Computed values

When orthorhombic GaCuMg (Pnma, #62) is calculated with r²SCAN, the L* value is 85, the CIE a* is 2, the b* (CIELAB color) is 0.00 and the chroma in the CIE L*a*b* colour space is 2.
When tetragonal SnTaRh2 (I4/mmm, #139) is calculated with r²SCAN, the L* value is 76, the CIE a* is 0.00, the b* (CIELAB color) is -1 and the chroma in the CIE L*a*b* colour space is 1.
When tetragonal ZnCo2 (I4/mmm, #139) is calculated with r²SCAN, the L* value is 81, the CIE a* is -3, the b* (CIELAB color) is 5 and the chroma in the CIE L*a*b* colour space is 6.
We ran r²SCAN on SrCuZnGa2 (I-4m2) and found that its L* value is 79, its CIE a* is 0.00, its b* (CIELAB color) is 8 and its chroma in the CIE L*a*b* colour space is 8.
We ran r²SCAN on tetragonal ZnAg3Sr2Ge4 (P-4m2, #115) and found that its L* value is 68, its CIE a* is 10, its b* (CIELAB color) is -6 and its chroma in the CIE L*a*b* colour space is 12.
When orthorhombic AlZnCu (Pnma, #62) is calculated with r²SCAN, the L* value is 83, the CIE a* is 6, the b* (CIELAB color) is 3 and the chroma in the CIE L*a*b* colour space is 7.
We ran r²SCAN on tetragonal La5Ba (P4/mmm, #123) and found that its L* value is 85, its CIE a* is 1, its b* (CIELAB color) is -1 and its chroma in the CIE L*a*b* colour space is 2.
We ran r²SCAN on orthorhombic Ir2SmB2 (Fddd, #70) and found that its L* value is 68, its CIE a* is 0.00, its b* (CIELAB color) is -4 and its chroma in the CIE L*a*b* colour space is 4.
We ran r²SCAN on hexagonal Al3Zr2C4 (P6_3/mmc, #194) and found that its L* value is 65, its CIE a* is -6, its b* (CIELAB color) is 5 and its chroma in the CIE L*a*b* colour space is 8.
We ran r²SCAN on monoclinic PdCoAs4 (P2/m, #10) and found that its L* value is 79, its CIE a* is -3, its b* (CIELAB color) is 1 and its chroma in the CIE L*a*b* colour space is 4.
We ran r²SCAN on Ca4CuIn3 (P4/mmm) and found that its L* value is 80, its CIE a* is 6, its b* (CIELAB color) is 4 and its chroma in the CIE L*a*b* colour space is 7.
We ran r²SCAN on cubic AuCo2Te4 (Fd-3m, #227) and found that its L* value is 73, its CIE a* is 0.00, its b* (CIELAB color) is 1 and its chroma in the CIE L*a*b* colour space is 1.
We ran r²SCAN on tetragonal Zn2Rh4FeSi (P4/mmm, #123) and found that its L* value is 78, its CIE a* is 1, its b* (CIELAB color) is -2 and its chroma in the CIE L*a*b* colour space is 2.
When orthorhombic TlK2As (Pbcm, #57) is calculated with r2SCAN+rVV10, the L* value is 66, the CIE a* is -3, the b* (CIELAB color) is -2 and the chroma in the CIE L*a*b* colour space is 3.
When tetragonal Nb4SiSb2 (I4/mcm, #140) is calculated with r²SCAN, the L* value is 78, the CIE a* is -2, the b* (CIELAB color) is 4 and the chroma in the CIE L*a*b* colour space is 4.
When rhombohedral ZrLaSb2 (R-3m, #166) is calculated with r2SCAN+rVV10, the L* value is 70, the CIE a* is 1, the b* (CIELAB color) is -1 and the chroma in the CIE L*a*b* colour space is 1.
We ran r²SCAN on orthorhombic PtZrSi2 (Cmcm, #63) and found that its L* value is 79, its CIE a* is 3, its b* (CIELAB color) is 5 and its chroma in the CIE L*a*b* colour space is 5.
We ran r²SCAN on CaPd2Al (P63/mmc) and found that its L* value is 79, its CIE a* is 9, its b* (CIELAB color) is 12 and its chroma in the CIE L*a*b* colour space is 15.
We ran r²SCAN on monoclinic Ni5Y2B4 (C2/m, #12) and found that its L* value is 74, its CIE a* is 5, its b* (CIELAB color) is 3 and its chroma in the CIE L*a*b* colour space is 6.
When monoclinic SbAs2 (C2/m, #12) is calculated with r2SCAN+rVV10, the L* value is 68, the CIE a* is 0.00, the b* (CIELAB color) is -3 and the chroma in the CIE L*a*b* colour space is 3.
When orthorhombic In4Rh4La3 (Immm, #71) is calculated with r²SCAN, the L* value is 79, the CIE a* is 1, the b* (CIELAB color) is 1 and the chroma in the CIE L*a*b* colour space is 1.
When rhombohedral BiAg4P10 (R3m, #160) is calculated with r²SCAN, the L* value is 66, the CIE a* is 0.00, the b* (CIELAB color) is -3 and the chroma in the CIE L*a*b* colour space is 3.
We ran r²SCAN on HfZrB4 (Pmmm) and found that its L* value is 77, its CIE a* is 0.00, its b* (CIELAB color) is 1 and its chroma in the CIE L*a*b* colour space is 1.
When cubic BiAuMg (F-43m, #216) is calculated with r2SCAN+rVV10, the L* value is 74, the CIE a* is 0.00, the b* (CIELAB color) is -7 and the chroma in the CIE L*a*b* colour space is 7.
We ran r²SCAN on tetragonal PdRh6V (P4/mmm, #123) and found that its L* value is 90, its CIE a* is 0.00, its b* (CIELAB color) is 1 and its chroma in the CIE L*a*b* colour space is 1.
We ran r²SCAN on tetragonal Ga4PtPd3Y2 (P-4m2, #115) and found that its L* value is 80, its CIE a* is 4, its b* (CIELAB color) is 12 and its chroma in the CIE L*a*b* colour space is 13.
We ran r²SCAN on PdIn2Sn2 (I41/amd) and found that its L* value is 90, its CIE a* is -1, its b* (CIELAB color) is 1 and its chroma in the CIE L*a*b* colour space is 1.
When Ti4AuSiC2 (P-6m2) is calculated with r²SCAN, the L* value is 76, the CIE a* is -5, the b* (CIELAB color) is 4 and the chroma in the CIE L*a*b* colour space is 6.
When hexagonal Ni2YB (P6_222, #180) is calculated with r²SCAN, the L* value is 78, the CIE a* is 1, the b* (CIELAB color) is 0.00 and the chroma in the CIE L*a*b* colour space is 1.
We ran r²SCAN on tetragonal AuCuV2 (P4mm, #99) and found that its L* value is 81, its CIE a* is 0.00, its b* (CIELAB color) is 0.00 and its chroma in the CIE L*a*b* colour space is 0.00.
We ran r2SCAN+rVV10 on rhombohedral Sn3Ge2Te6 (R-3m, #166) and found that its L* value is 84, its CIE a* is -3, its b* (CIELAB color) is 3 and its chroma in the CIE L*a*b* colour space is 4.
We ran r²SCAN on cubic PtRhMnTi (F-43m, #216) and found that its L* value is 77, its CIE a* is -6, its b* (CIELAB color) is -1 and its chroma in the CIE L*a*b* colour space is 6.